DFT results

LAK + defect scattering theory gives off-center O on the Cu site in Cu [No. 225] a residual resistivity per atomic percent in the dilute limit of 7.82 μΩ cm per at.%.
PBE0-D3(BJ)//ωB97X-D3(BJ) predicts that the gas-phase dissociative ionization e⁻ + SiMe(SiH3) → Si(SiH3) + CH3⁺ + 2 e⁻ (remark: not checked against measurements) has a 0 K thermochemical threshold energy of 12.97 eV.
r2SCAN+rVV10 gives MoO2Cl2 adsorbed on a full inhibitor layer of butyl(dimethylamino)dimethylsilane (bound by SiMe2(nBu)(NMe2) + H* → SiC6H15* + C2H7N; 2.7 per nm²) on amorphous Al2O3 surface bearing 7.2 OH groups per nm² (1.11 nm² cell) (remark: not checked against measurements; one patch of a glass that a learned potential made; the slab has a lower form) a molecular adsorption energy (negative if bound) of -0.47 eV.
ωB97X-D3(BJ) gives the gas-phase ligand exchange Ga(CH3)3 + Al(CH3)2Cl → Ga(CH3)2Cl + Al(CH3)3 a Ga-Cl bond length in the first product (bond formed by the reaction) of 2.17 Å, a MBO(Ga–Cl) for the new bond in the first product of 1.04, a Ga Hirshfeld charge (first product) of 0.53 e, a new Al–C bond length in the second product of 1.96 Å, a Mayer bond order of the new Al-C bond in the second product of 1.05 and a net charge on Al in the second product from Hirshfeld population analysis of 0.59 e.
PBE0-D3(BJ) predicts that the gas-phase reaction NbF5 + SiH4 → NbHF4 + SiH3F (remark: not checked against measurements) has an enthalpy change of the reaction at 298 K of 46.5 kJ/mol and a reaction entropy at 298 K and 1 bar of 23 J/(mol K).
r2SCAN with semicore states gives a Zn atom (bonded to 4 O at 1.92 to 2.15 Å) in a-InGaZnO (In:Ga:Zn = 1:1:2) (defect-free, quenched sample 6) (remark: such values missed their lab check; a learned potential made the glass) a C_Q(⁶⁷Zn) of -24.3 MHz.
LAK on r2SCAN geometries predicts that an O atom (bonded to 1 In, 1 Ga and 1 Zn; 3.32 Å from the defect) at an O vacancy (charge 0; the missing O was bonded to 2 In and 1 Zn; nearest metals Zn at 1.7 Å, In at 1.8 Å, In at 2.3 Å, Ga at 3.2 Å and Ga at 3.2 Å) in InGaZnO4 quenched into the amorphous state at 270 K ps⁻¹ (remark: such values missed their lab check; a learned potential made the glass) has an electric quadrupole coupling constant C_Q of the O-17 nucleus of 4.33 MHz.
ωB97X-D3(BJ) predicts that the gas-phase TS for protolytic formation of Al(C2H5)2(CH3O) from Al(C2H5)3 and CH3OH with release of C2H6 (singlet path) has a magnitude of the imaginary wavenumber of 1218 cm-1, a length of the additional Al-H bond between the two reactants of 1.80 Å, an Al-H Mayer bond order (extra bond between the reactants) of 0.13 and a net charge of the first reactant fragment from Hirshfeld population analysis of -0.03 e.
CCSD(T)//ωB97X-D3(BJ) gives gaseous C3F6 (name: hexafluoropropene) a vertical ionisation energy (VIE) of 11.19 eV, an ionization energy (adiabatic) of 10.56 eV and an EA_adiab of 0.22 eV.
DFT (r2SCAN) predicts that interstitial H in a stack of amorphous SiO2 between Ru(0001) electrodes with 1.1 more O per nm² (1.1 Å from the electrode's outer plane at interface 1, 10.5×10¹³ per cm²) (remark: one site in one model; only one void was searched; not checked against measurements) has an E_f at the electrode's E_F (H2 molecule reference) of -0.66 eV.
r2SCAN-D4//ωB97X-D3(BJ) predicts that the gas-phase dissociative ionization e⁻ + W(CO)5(NCMe) → W(CO)5⁺ + MeCN + 2 e⁻ (NCMe: acetonitrile) (remark: not checked against measurements) has a 0 K thermochemical threshold energy of 10.11 eV.
TASK predicts that CsCl-type ScCu (remark: not checked against measurements) has a ballistic-limit conductance per cross-sectional area, current crossing the (001) plane of 0.750 ×10¹⁵ S/m², a ballistic-limit conductance per cross-sectional area, current crossing the (110) plane of 0.844 ×10¹⁵ S/m², a ballistic-limit conductance per cross-sectional area, current crossing the (111) plane of 0.880 ×10¹⁵ S/m² and an average Sharvin conductance per unit area over all plane orientations of 0.837 ×10¹⁵ S/m².
harmonic transition-state theory on optB88-vdW//rev-vdW-DF2 gives the dissociation of adsorbed NiI2 into adsorbed NiI and I on the Al/Ni-terminated NiAl(110) surface (remark: the same calculation in rev-vdW-DF2 missed its lab check on barriers) a log10(k_f/s⁻¹) at 200 °C of 8.2, a log10(k_f/s⁻¹) at 300 °C of 9.0, a log10(k_f/s⁻¹) at 400 °C of 9.5 and a base-10 logarithm of the per-site reverse rate constant in s⁻¹ at 300 °C and unit coverages of 11.2.
DFT (r2SCAN) predicts that Ag migration by the interstitial mechanism in Nb2N [P-31m] has a Q_Bader(Ag), lowest-energy state of -1.16 e, a magnetic moment of Ag in the lowest-energy state of 0.0 μB, a defect-induced volume change upon relaxation, lowest-energy state of 22.1 Å^3 and a shortest Ag–Nb interatomic distance in the most stable configuration of 2.42 Å.
r2SCAN on PBEsol geometries predicts that randomly distributed substitutional Si on Ru sites in Ru2Si [No. 62] (6.2 per 100 lattice sites, or 9% of the Ru sites) has an approximate Si share of the projected DOS at the Fermi level of 2 % and an approximate Ru share of the projected DOS at the Fermi level of 98 %.
harmonic transition-state theory on RPBE//rev-vdW-DF2 gives the reaction Al(dmap)(CH3)2* → Al(dmap)(CH3)* + CH3* on Al-terminated θ-CuAl2(001) (dmap: 1-dimethylamino-2-propoxide) a log10(k_f/s⁻¹) at 200 °C of 7.1, a log10(k_f/s⁻¹) at 300 °C of 8.0, a log10(k_f/s⁻¹) at 400 °C of 8.6, a base-10 logarithm of the per-site reverse rate constant in s⁻¹ at 300 °C and unit coverages of 3.2 and a log10 of the reactive sticking probability at 300 °C of -9.6.
hybrid DFT (HSE06) gives S on O's site next to a vacancy of O in monoclinic HfO2 [P21/c] (in the lowest form on its migration path) (remark: a rival form or path lies close; not checked against measurements) a relaxation volume in charge state 0 of 2.4 Å^3.
dielectric-dependent r2SCAN hybrid on r2SCAN geometries gives As substituting for N at an a-type threading edge dislocation (TED) in GaN [No. 186] (Burgers vector 1/3⟨11-20⟩, line along [0001], glide plane (1-100), core structure: 5/7 ring, one defect per 10.4 Å of line) (remark: the same calculation in r2SCAN missed its lab check in Si) an E_bind to the dislocation, positive when bound, E_F at 51% of E_g from the valence band maximum, q_core = +2 and q_bulk = 0 of 3.05 eV.
DD-RSH-CAM predicts that the Al interstitial (Al(i)) in quartz (SiO2) [No. 154] has a shortest Al–O bond length, q = +3 of 1.77 Å, a shortest Al–O bond length, q = +1 of 1.65 Å, a shortest Al–O bond length, q = -1 of 1.69 Å, a shortest Al–O bond length, q = -2 of 1.72 Å and a shortest Al–O bond length, q = -3 of 1.74 Å.
transition-state theory on r2SCAN+rVV10 gives the reaction Si-CH3 + NH3 → Si-NH2 + CH4 of one molecule with one Si-CH3 bond in amorphous carbon-doped silicon oxide (SiCOH) with a methyl/Si molar ratio of two thirds (represented by Si27C18O45H54) (at one 1.83 Å bond picked for a low transition state, with the attacked Si bonded to 3 O and 1 C, and the leaving C to 3 H and 1 Si at angles of 110°, 110° and 112° to the bond) (remark: not checked against measurements; the glass is a bond-switching model; no tunnelling or back reaction) a log₁₀ A (pre-exponential factor A in s⁻¹, with zero-point correction, 900 °C) of 14.2.
rev-vdW-DF2//r2SCAN+rVV10 predicts that the removal of one surface atom as GeBr4(g) on Br/Ge(100), coverage 7.8 Br nm⁻², adsorbed on the clean p(2×2) buckled-dimer reconstruction (1.28 nm² cell) (remark: not checked against measurements; a rebuilt layer, which a real surface needn't reach; an upper bound) has a removal energy at the easiest site found, with any ligands taken from the surface of 2.46 eV.
ωB97X-D3(BJ) predicts that the gas-phase reaction Si(OCH3)3(CH2CH2CH3) + cyclo[OSiH2OSiH2OSiH2] → Si(OCH3)2(CH2CH2CH3)(OSiH2OSiH2OSiH2OCH3) (second reactant: a molecular model of a siloxane ring of three Si; surface modeled: silica) has a Si–O bond distance (reacting bond, first reactant) of 1.64 Å, a Mayer bond index for the Si-O bond that reacts in the first reactant of 1.21, a Hirshfeld atomic charge on silicon in reactant 1 of 0.51 e, a length of the reacting Si–O bond in the second reactant of 1.64 Å, a MBO(Si–O) for the reacting bond in the second reactant of 1.11 and a second reactant's Hirshfeld charge on the reaction-site silicon atom of 0.51 e.
rev-vdW-DF2 predicts that SiH3SiH adsorption on Ru/Si-terminated CsCl-type RuSi(110) (remark: this method missed its lab check; a bond is so stretched that an adsorbate may be little more than its pieces) has a formation energy referenced to gas-phase SiH4 and H2 of -1.94 eV.
RPBE gives an N dangling bond (backed by two Si) near the interface of Si3N4 on the polar faces of Al0.25Ga0.75N (5.5 Å into the amorphous Si3N4 from interface 1, the metal face, (0001), of Al0.25Ga0.75N against Si3N4, total charge 0, reaction: N• + H2 → N-H + H) (remark: one path at one site in one model; the released atom ends up bonded, not free; not checked against measurements) an apparent reaction barrier measured from the isolated neutral dangling bond and gaseous H2 of 1.48 eV, a final-state energy on the reaction path, measured from the unreacted neutral dangling bond and isolated H2 of 0.44 eV and a ΔE_rxn (separated reactants → separated products) of 0.25 eV.